Computed values

At the r2SCAN+rVV10 on rescaled rev-vdW-DF2 geometries level, Ti in place of one Si atom 0.5 Å below the Si-terminated tetragonal WSi2(112) surface (Ti relaxes off the site) (remark: the same calculation in rev-vdW-DF2 missed its lab check on pure metals) shows an E_sub (Ti replacing Si, solid Ti and Si as references) of -0.03 eV and a segregation energy E_seg with respect to the same type of site at a depth of 4.4 Å (negative if this site is favoured) of -0.61 eV.

At the hybrid DFT (HSE06) level, Mn on Sn's site in α-SnO (P4/nmm) shows a nearest-neighbour Mn–O distance, charge state 0 of 2.09 angstrom and a Δr(Mn) from the lattice site, q = 0 of 0.34 angstrom.

At the hybrid DFT (HSE06) level, missing O atom near the interface of amorphous HfO2 with amorphous SiO2 (5.5 Å into the amorphous HfO2 from interface 1, at a site bonded to 3 Hf) (remark: one site in one model; this method missed its lab check) shows a Franck–Condon (vertical) transition level from charge +1 to 0, above E_v of a-HfO2 of 5.32 eV, a reorganisation energy released in charge state 0 after vertical charge transition from +1 of 0.97 eV, a Franck–Condon (vertical) transition level from charge 0 to +1, above E_v of a-HfO2 of 3.21 eV, a reorganisation energy released in charge state +1 after vertical charge transition from 0 of 1.14 eV and a total mass-weighted displacement, +1/0 of 5.6 amu^½ Å.

At the DFT (r2SCAN) level, an O atom (bonded to 4 In; 2.53 Å from the defect) at an O vacancy holding one H (charge -1; as H on metal; the missing O was bonded to 3 In; nearest metals In at 1.4 Å, In at 1.9 Å, In at 2.3 Å, In at 3.1 Å and In at 3.8 Å) in amorphous In2O3 (remark: not checked against measurements; a learned potential made the glass; metals trap two of the electrons, and in HSE06 such forms are almost never as stable as charge +1; without the cell's charged background, about 0.2 eV higher per unit of positive charge; with the core hole its sign may differ) shows an initial-state oxygen 1s core-electron binding energy minus its mean value in the film without defects of 0.15 eV and an initial-state oxygen 1s core-electron binding energy minus that of the same atom without the defect of 0.05 eV.